{"compound": "(101̄0)-oriented Sn₃CdSe₄ surface", "space_group": "No. 166", "system": "4.8 Å thick layer", "method": "HSE", "calculated direct gap E_g,dir [eV]": 0.802}
{"compound": "Zn₄CaBaO₆", "space_group": "No. 12", "method": "rigid-ion Morse (force field)", "remark": "doubtful: the cell and its end members may not have kept one structure", "alloy formation enthalpy from the Immm parent compounds BaZn₂O₃ and CaZn₂O₃ [meV atom⁻¹]": 41.41}
{"compound": "CdHgSe2", "space_group": "Cm", "system": "(010) surface, 6.5 Å film", "method": "rev-vdW-DF2", "electron affinity χ [eV]": 4.40}
{"compound": "Sb₂Se₂Te", "space_group": "No. 160", "system": "Cu_Sb (next to 3 Se and 3 Te), on 1 of 14 sublattice sites", "method": "HSE", "calculated widest band gap in the vicinity of the Fermi level [eV]": 0.538, "calculated ε(lowest unoccupied) − ε(highest occupied) [eV]": 0.000}
{"compound": "CuSr₂Ba", "space_group": "No. 160", "system": "neutral v_Cu, 28-atom simulation cell", "method": "GGA-PBEsol", "average DOS within approximately ±0.4 eV of the Fermi level [states/eV per atom]": 1.083}
{"compound": "AlRuSr₂O₆", "space_group": "No. 225", "system": "Na_Sr, on 1 of 8 sublattice sites", "method": "PBEsol+DMFT", "remark": "not the ground state", "largest long-lived d-shell local moment in the paramagnetic state [μB]": 2.028, "largest instantaneous d-electron local moment [μB]": 2.452}
{"compound": "GdBaS₂", "space_group": "No. 12", "method": "GGA-PBEsol", "average DOS within approximately ±0.4 eV of the Fermi level [states/eV per atom]": 1.383, "spin polarisation near the Fermi level [%]": -76.87, "highest spin magnetic moment among all atomic sites [μB]": 6.710}
{"compound": "rhombohedral perovskite CuLaO₃", "system": "Sb_Cu, on 1 of 8 sublattice sites", "method": "PBEsol+DMFT", "largest long-lived d-shell local moment in the paramagnetic state [μB]": 0.522, "largest instantaneous d-electron local moment [μB]": 1.011}
{"compound": "Al₃W", "space_group": "No. 25", "system": "Ta_W, on 1 of 8 sublattice sites", "method": "AM05", "average DOS within approximately ±0.4 eV of the Fermi level [states/eV per atom]": 0.353}
{"compound": "pyrite-type GeN2", "space_group": "Pa-3", "system": "Be substituting for Ge, 1 in 16", "method": "MS0", "remark": "doubtful: it includes the strain energy of another functional's geometry", "energy of substitution [eV]": 0.48}
{"compound": "PuRb₂O₂Br₄", "space_group": "No. 12", "method": "MACE-MPA-0 (machine-learned potential)", "highest phonon frequency at q = 0 for the cell used in the calculation [1/cm]": 986.2}
{"compound": "IrLaAs₂", "system": "slab cut parallel to the (112̄0) plane, ~10 Å thick, indexed on the ordered crystal's axes", "method": "GGA-PBEsol", "unit-cell edge length a [Å]": 6.056, "b-axis length [Å]": 7.039, "mean nearest-neighbour distance [Å]": 2.582, "vertical height h between the lowest and highest atoms [Å]": 8.408}